Simulation summary

Compound  Symmetry  Case  Method  Remark  Energy relative to the Ibam structure [meV/atom]
BeCl2 (beryllium chloride)  P-3m1  -  PBE+D3  -  259.2
tetragonal SiS2  I-42d  -  LDA  doubtful: it includes the strain energy of another functional's geometry  -15.95
SiSe2 (silicon diselenide)  P-3m1  -  PBE+D3(BJ)  -  22.72
ZnSiO3 (zinc metasilicate)  Ibam  relaxed from C2/c  AM05  -  0.000